{"formula": "isolated neutral Br–W diatomic system", "case": "zero of energy at infinitely separated atoms, lowest electronic state obtained", "xc": "scalar-relativistic r²SCAN", "remark": "not checked against measurements", "interaction energy (0.8 Å apart) [eV]": 530.2, "interaction energy (0.9 Å apart) [eV]": 328.0, "interaction energy (1 Å apart) [eV]": 207.3}
{"formula": "isolated neutral P–K diatomic system", "case": "zero of energy at infinitely separated atoms, lowest electronic state obtained", "xc": "scalar-relativistic CCSD(T)", "remark": "not checked against measurements; less sure, as one determinant describes the pair poorly", "interaction energy (0.15 Å apart) [eV]": 10125.4, "interaction energy (0.2 Å apart) [eV]": 5813.5}
{"formula": "isolated neutral Mg–V diatomic system", "case": "zero of energy at infinitely separated atoms, lowest electronic state obtained", "xc": "scalar-relativistic MP2", "remark": "not checked against measurements", "interaction energy (1.1 Å apart) [eV]": 42.08, "interaction energy (1.2 Å apart) [eV]": 27.80, "interaction energy (1.5 Å apart) [eV]": 9.081, "interaction energy (1.6 Å apart) [eV]": 6.473, "interaction energy (1.8 Å apart) [eV]": 3.452, "interaction energy (2 Å apart) [eV]": 1.575}
{"formula": "isolated neutral Sc–Rb diatomic system", "case": "zero of energy at infinitely separated atoms, lowest electronic state obtained", "xc": "scalar-relativistic r²SCAN", "remark": "not checked against measurements", "interaction energy (2 Å apart) [eV]": 3.753, "interaction energy (2.2 Å apart) [eV]": 1.818, "interaction energy (2.4 Å apart) [eV]": 0.824, "interaction energy (2.6 Å apart) [eV]": 0.264, "interaction energy (2.8 Å apart) [eV]": -0.071, "interaction energy (3 Å apart) [eV]": -0.263}
{"formula": "isolated neutral H–He diatomic system", "case": "zero of energy at infinitely separated atoms, lowest electronic state obtained", "xc": "scalar-relativistic ωB97M-V", "remark": "not checked against measurements", "interaction energy (0.9 Å apart) [eV]": 2.582, "interaction energy (1 Å apart) [eV]": 1.971, "interaction energy (1.1 Å apart) [eV]": 1.507, "interaction energy (1.2 Å apart) [eV]": 1.152, "interaction energy (1.3 Å apart) [eV]": 0.881, "interaction energy (1.4 Å apart) [eV]": 0.674}
{"formula": "an isolated pair of neutral Ge and Y atoms", "case": "lowest electronic state found, relative to the separate atoms", "xc": "scalar-relativistic MP2", "remark": "not checked against measurements; less sure, as one determinant describes the pair poorly", "interaction energy (1.6 Å apart) [eV]": 11.49}
{"formula": "isolated neutral K–Ca diatomic system", "case": "zero of energy at infinitely separated atoms, lowest electronic state obtained", "xc": "scalar-relativistic r²SCAN", "remark": "not checked against measurements", "interaction energy (0.2 Å apart) [eV]": 7441.4, "interaction energy (0.25 Å apart) [eV]": 4801.6, "interaction energy (0.3 Å apart) [eV]": 3190.4, "interaction energy (0.35 Å apart) [eV]": 2187.9, "interaction energy (0.4 Å apart) [eV]": 1559.0, "interaction energy (0.45 Å apart) [eV]": 1146.1}
{"formula": "isolated neutral He–Co diatomic system", "case": "zero of energy at infinitely separated atoms, lowest electronic state obtained", "xc": "scalar-relativistic r²SCAN", "remark": "not checked against measurements; r2SCAN's free Co atom has a configuration that isn't the lowest in CCSD(T)", "interaction energy (1 Å apart) [eV]": 8.208, "interaction energy (1.1 Å apart) [eV]": 4.919, "interaction energy (1.2 Å apart) [eV]": 3.025, "interaction energy (1.3 Å apart) [eV]": 1.948, "interaction energy (1.4 Å apart) [eV]": 1.315, "interaction energy (1.5 Å apart) [eV]": 0.867}
{"formula": "an isolated pair of neutral Se and La atoms", "case": "lowest electronic state found, relative to the separate atoms", "xc": "scalar-relativistic LDA", "remark": "not checked against measurements", "interaction energy (2.2 Å apart) [eV]": -5.641}
{"formula": "an isolated pair of neutral Mn and Ag atoms", "case": "lowest electronic state found, relative to the separate atoms", "xc": "scalar-relativistic ωB97M-V", "remark": "not checked against measurements", "interaction energy (0.25 Å apart) [eV]": 11880.9, "interaction energy (0.3 Å apart) [eV]": 7621.1, "interaction energy (0.35 Å apart) [eV]": 5123.6, "interaction energy (0.4 Å apart) [eV]": 3569.0, "interaction energy (0.45 Å apart) [eV]": 2563.1, "interaction energy (0.5 Å apart) [eV]": 1892.4}
{"formula": "an isolated pair of neutral Co and W atoms", "case": "lowest electronic state found, relative to the separate atoms", "xc": "scalar-relativistic r²SCAN", "remark": "not checked against measurements", "interaction energy (0.3 Å apart) [eV]": 10876.0, "interaction energy (0.35 Å apart) [eV]": 7183.3, "interaction energy (0.4 Å apart) [eV]": 4842.1, "interaction energy (0.45 Å apart) [eV]": 3367.7, "interaction energy (0.5 Å apart) [eV]": 2408.6, "interaction energy (0.6 Å apart) [eV]": 1290.3}
{"formula": "isolated neutral N–I diatomic system", "case": "zero of energy at infinitely separated atoms, lowest electronic state obtained", "xc": "scalar-relativistic LDA", "remark": "not checked against measurements", "interaction energy (0.2 Å apart) [eV]": 6922.2, "interaction energy (0.25 Å apart) [eV]": 4276.0, "interaction energy (0.3 Å apart) [eV]": 2812.5, "interaction energy (0.35 Å apart) [eV]": 1957.6, "interaction energy (0.4 Å apart) [eV]": 1417.1, "interaction energy (0.45 Å apart) [eV]": 1042.2}
{"formula": "isolated neutral Mn–W diatomic system", "case": "zero of energy at infinitely separated atoms, lowest electronic state obtained", "xc": "scalar-relativistic r²SCAN", "remark": "not checked against measurements; lacks spin-orbit coupling, which matters here", "interaction energy (1 Å apart) [eV]": 121.9, "interaction energy (1.1 Å apart) [eV]": 70.15, "interaction energy (1.2 Å apart) [eV]": 39.61, "interaction energy (1.3 Å apart) [eV]": 21.43, "interaction energy (1.4 Å apart) [eV]": 10.86, "interaction energy (1.5 Å apart) [eV]": 4.966}
{"formula": "isolated neutral Ne–In diatomic system", "case": "zero of energy at infinitely separated atoms, lowest electronic state obtained", "xc": "scalar-relativistic Hartree-Fock", "remark": "not checked against measurements", "interaction energy (1.1 Å apart) [eV]": 57.45, "interaction energy (1.2 Å apart) [eV]": 36.29, "interaction energy (1.3 Å apart) [eV]": 23.08, "interaction energy (1.4 Å apart) [eV]": 14.87, "interaction energy (1.5 Å apart) [eV]": 9.752, "interaction energy (1.6 Å apart) [eV]": 6.526}
{"formula": "isolated neutral Ga–Cd diatomic system", "case": "zero of energy at infinitely separated atoms, lowest electronic state obtained", "xc": "scalar-relativistic Hartree-Fock", "remark": "not checked against measurements", "interaction energy (0.3 Å apart) [eV]": 9227.4, "interaction energy (0.35 Å apart) [eV]": 6173.9, "interaction energy (0.4 Å apart) [eV]": 4323.4, "interaction energy (0.45 Å apart) [eV]": 3112.6, "interaction energy (0.5 Å apart) [eV]": 2214.6, "interaction energy (0.6 Å apart) [eV]": 1184.4}
{"formula": "an isolated pair of neutral Mo and W atoms", "case": "lowest electronic state found, relative to the separate atoms", "xc": "scalar-relativistic ωB97M-V", "remark": "not checked against measurements; lacks spin-orbit coupling, which matters here", "interaction energy (1.1 Å apart) [eV]": 126.9, "interaction energy (1.2 Å apart) [eV]": 74.21, "interaction energy (1.3 Å apart) [eV]": 42.05, "interaction energy (1.4 Å apart) [eV]": 22.40, "interaction energy (1.5 Å apart) [eV]": 10.61, "interaction energy (1.6 Å apart) [eV]": 3.800}
{"formula": "an isolated pair of neutral Mg and Ti atoms", "case": "lowest electronic state found, relative to the separate atoms", "xc": "scalar-relativistic Hartree-Fock", "remark": "not checked against measurements", "interaction energy (0.45 Å apart) [eV]": 820.5, "interaction energy (0.5 Å apart) [eV]": 601.0, "interaction energy (0.6 Å apart) [eV]": 348.3, "interaction energy (0.7 Å apart) [eV]": 221.8, "interaction energy (0.8 Å apart) [eV]": 151.7, "interaction energy (0.9 Å apart) [eV]": 105.3}
{"formula": "isolated neutral Ag–In diatomic system", "case": "zero of energy at infinitely separated atoms, lowest electronic state obtained", "xc": "scalar-relativistic PBE0", "remark": "not checked against measurements", "interaction energy (0.35 Å apart) [eV]": 8829.0, "interaction energy (0.4 Å apart) [eV]": 6089.1, "interaction energy (0.45 Å apart) [eV]": 4398.5, "interaction energy (0.5 Å apart) [eV]": 3275.8, "interaction energy (0.6 Å apart) [eV]": 1867.8, "interaction energy (0.7 Å apart) [eV]": 1069.1}
{"formula": "isolated neutral Ti–Fe diatomic system", "case": "zero of energy at infinitely separated atoms, lowest electronic state obtained", "xc": "scalar-relativistic LDA", "remark": "not checked against measurements", "interaction energy (1.1 Å apart) [eV]": 20.81, "interaction energy (1.2 Å apart) [eV]": 7.344, "interaction energy (1.3 Å apart) [eV]": -0.257, "interaction energy (1.4 Å apart) [eV]": -4.213, "interaction energy (1.5 Å apart) [eV]": -6.007}
{"formula": "isolated neutral Sb–Pt diatomic system", "case": "zero of energy at infinitely separated atoms, lowest electronic state obtained", "xc": "scalar-relativistic CCSD(T)", "remark": "not checked against measurements; lacks spin-orbit coupling, which matters here", "interaction energy (1.2 Å apart) [eV]": 134.6, "interaction energy (1.3 Å apart) [eV]": 85.87, "interaction energy (1.4 Å apart) [eV]": 54.19, "interaction energy (1.5 Å apart) [eV]": 33.06, "interaction energy (1.6 Å apart) [eV]": 19.35, "interaction energy (1.8 Å apart) [eV]": 4.790}
{"formula": "isolated neutral Be–O diatomic system", "case": "zero of energy at infinitely separated atoms, lowest electronic state obtained", "xc": "scalar-relativistic Hartree-Fock", "remark": "not checked against measurements", "interaction energy (0.6 Å apart) [eV]": 64.65, "interaction energy (0.7 Å apart) [eV]": 37.31, "interaction energy (0.8 Å apart) [eV]": 20.36, "interaction energy (0.9 Å apart) [eV]": 9.361, "interaction energy (1 Å apart) [eV]": 3.162, "interaction energy (1.1 Å apart) [eV]": -0.016}
{"formula": "isolated neutral Ne–Hf diatomic system", "case": "zero of energy at infinitely separated atoms, lowest electronic state obtained", "xc": "scalar-relativistic r²SCAN", "remark": "not checked against measurements", "interaction energy (0.6 Å apart) [eV]": 570.1, "interaction energy (0.7 Å apart) [eV]": 322.2}
{"formula": "isolated neutral Ne–Na diatomic system", "case": "zero of energy at infinitely separated atoms, lowest electronic state obtained", "xc": "scalar-relativistic LDA", "remark": "not checked against measurements", "interaction energy (2.4 Å apart) [eV]": 0.046, "interaction energy (2.6 Å apart) [eV]": 0.016, "interaction energy (2.8 Å apart) [eV]": -0.001}
{"formula": "an isolated pair of neutral H and W atoms", "case": "lowest electronic state found, relative to the separate atoms", "xc": "scalar-relativistic ωB97M-V", "remark": "not checked against measurements; lacks spin-orbit coupling, which matters here", "interaction energy (1 Å apart) [eV]": 7.799, "interaction energy (1.1 Å apart) [eV]": 3.688, "interaction energy (1.2 Å apart) [eV]": 0.940, "interaction energy (1.3 Å apart) [eV]": -0.820, "interaction energy (1.4 Å apart) [eV]": -1.909}
{"formula": "isolated neutral Co–Se diatomic system", "case": "zero of energy at infinitely separated atoms, lowest electronic state obtained", "xc": "scalar-relativistic MP2", "remark": "not checked against measurements; less sure, as one determinant describes the pair poorly", "interaction energy (0.9 Å apart) [eV]": 166.0, "interaction energy (1.8 Å apart) [eV]": -0.858, "interaction energy (2 Å apart) [eV]": -2.290}
{"formula": "isolated neutral Nb–Ru diatomic system", "case": "zero of energy at infinitely separated atoms, lowest electronic state obtained", "xc": "scalar-relativistic ωB97M-V", "remark": "not checked against measurements", "interaction energy (1.3 Å apart) [eV]": 33.07, "interaction energy (1.4 Å apart) [eV]": 16.91, "interaction energy (1.5 Å apart) [eV]": 7.191, "interaction energy (1.6 Å apart) [eV]": 1.399, "interaction energy (1.8 Å apart) [eV]": -3.334, "interaction energy (2 Å apart) [eV]": -3.827}
{"formula": "isolated neutral Mg–Si diatomic system", "case": "zero of energy at infinitely separated atoms, lowest electronic state obtained", "xc": "scalar-relativistic ωB97M-V", "remark": "not checked against measurements", "interaction energy (0.35 Å apart) [eV]": 1111.2, "interaction energy (0.4 Å apart) [eV]": 811.8, "interaction energy (0.45 Å apart) [eV]": 619.9, "interaction energy (0.5 Å apart) [eV]": 490.8, "interaction energy (0.6 Å apart) [eV]": 288.4, "interaction energy (0.7 Å apart) [eV]": 169.1}
{"formula": "an isolated pair of neutral W and Tl atoms", "case": "lowest electronic state found, relative to the separate atoms", "xc": "scalar-relativistic ωB97M-V", "remark": "not checked against measurements; lacks spin-orbit coupling, which matters here", "interaction energy (1.2 Å apart) [eV]": 140.8, "interaction energy (1.3 Å apart) [eV]": 93.40, "interaction energy (1.4 Å apart) [eV]": 62.53, "interaction energy (1.5 Å apart) [eV]": 41.74, "interaction energy (1.6 Å apart) [eV]": 27.73, "interaction energy (1.8 Å apart) [eV]": 12.03}
{"formula": "isolated neutral Al–I diatomic system", "case": "zero of energy at infinitely separated atoms, lowest electronic state obtained", "xc": "scalar-relativistic MP2", "remark": "not checked against measurements; less sure, as one determinant describes the pair poorly", "interaction energy (0.5 Å apart) [eV]": 1301.0}
{"formula": "isolated neutral N–Ni diatomic system", "case": "zero of energy at infinitely separated atoms, lowest electronic state obtained", "xc": "scalar-relativistic r²SCAN", "remark": "not checked against measurements", "interaction energy (0.125 Å apart) [eV]": 9501.8, "interaction energy (0.15 Å apart) [eV]": 6876.2, "interaction energy (0.2 Å apart) [eV]": 3897.3, "interaction energy (0.25 Å apart) [eV]": 2401.7, "interaction energy (0.3 Å apart) [eV]": 1587.7, "interaction energy (0.35 Å apart) [eV]": 1105.2}
{"formula": "an isolated pair of neutral P and Os atoms", "case": "lowest electronic state found, relative to the separate atoms", "xc": "scalar-relativistic LDA", "remark": "not checked against measurements", "interaction energy (0.25 Å apart) [eV]": 10533.2, "interaction energy (0.3 Å apart) [eV]": 6717.2, "interaction energy (0.35 Å apart) [eV]": 4499.6, "interaction energy (0.4 Å apart) [eV]": 3122.3, "interaction energy (0.45 Å apart) [eV]": 2209.0, "interaction energy (0.5 Å apart) [eV]": 1588.6}
{"formula": "homonuclear pair of neutral iridium atoms in isolation", "case": "zero of energy at infinitely separated atoms, lowest electronic state obtained", "xc": "scalar-relativistic Hartree-Fock", "remark": "not checked against measurements; lacks spin-orbit coupling, which matters here", "interaction energy (1.8 Å apart) [eV]": 7.056, "interaction energy (2 Å apart) [eV]": 1.965, "interaction energy (2.2 Å apart) [eV]": 0.236}